{"compound": "Li2CoZnH6", "space_group": "Fm-3m", "method": "DFT-PBEsol", "bulk modulus [GPa]": 76}
{"compound": "AlP", "space_group": "Iba2", "method": "DFT-r2SCAN", "bulk modulus [GPa]": 84, "measured": "AlP (F-43m): bulk modulus = 95 GPa"}
{"compound": "Cd3In2Si2P4S4", "space_group": "P-4", "method": "DFT-r2SCAN", "bulk modulus [GPa]": 48}
{"compound": "Y6Sc7Te14", "space_group": "R-3", "method": "DFT-r2SCAN", "bulk modulus [GPa]": 58}